{"compound": "BaAu2O4", "space_group": "I41/a", "system": "F at the O position", "method": "r²SCAN with HSE06 band edges", "remark": "further charges may be stable", "(+1/0) donor level above the valence band [eV]": 1.76, "(+1/0) donor level below the conduction band [eV]": 1.34, "(0/−1) acceptor level above the valence band [eV]": 2.51, "(0/−1) acceptor level below the conduction band [eV]": 0.59}
{"compound": "La2MgZnTe5", "space_group": "Cmc21", "system": "Te vacancy, site 4a at 0 0.29 0.02", "method": "HSE06", "remark": "further charges may be stable", "(+2/+1) double donor level above the valence band [eV]": 1.12, "(+2/+1) double donor level below the conduction band [eV]": 0.26, "(+1/0) donor level above the valence band [eV]": 1.30, "(+1/0) donor level below the conduction band [eV]": 0.08}
{"compound": "ScNiSn", "space_group": "P-62m", "system": "(11-21) facet, outermost layer Ni, subsurface Sn", "method": "r²SCAN", "workfunction [eV]": 4.4}
{"compound": "BaHgSe2", "space_group": "Pmc21", "system": "Ba on Hg's site, site 2b at 0.5 0.14 0.51", "method": "r²SCAN+rVV10 with HSE06 band edges", "(+1/0) donor level above the valence band [eV]": 0.35, "(+1/0) donor level below the conduction band [eV]": 1.22}
{"compound": "Ca5As4P4", "space_group": "C2/m", "system": "(010) facet, outermost layer Ca, subsurface CaAs2, from the bulk band edges", "method": "r²SCAN", "electron affinity (EA) [eV]": 2.5}
{"compound": "Ag2SiO3", "space_group": "P212121", "system": "H interstitial defect", "method": "DD-RSH-CAM", "(+1/0) donor level above the valence band [eV]": 3.06, "(+1/0) donor level below the conduction band [eV]": 0.09}
{"compound": "Ca2PdO4", "space_group": "Pbam", "system": "O-site vacancy, 4g (0.21, 0.05, 0)", "method": "DD-RSH-CAM", "remark": "further charges may be stable", "(+1/0) donor level above the valence band [eV]": 1.51, "(+1/0) donor level below the conduction band [eV]": 2.00, "(0/−1) acceptor level above the valence band [eV]": 1.73, "(0/−1) acceptor level below the conduction band [eV]": 1.78, "(−1/−2) double acceptor level above the valence band [eV]": 2.71, "(−1/−2) double acceptor level below the conduction band [eV]": 0.81}
{"compound": "HfGeTe4", "space_group": "Cmc21", "system": "neutral Hf-site vacancy, in the hafnium-rich limit", "method": "r²SCAN+rVV10", "remark": "ends as Te on Hf's site beside a vacancy of Te", "formation energy E_f [eV]": 4.3}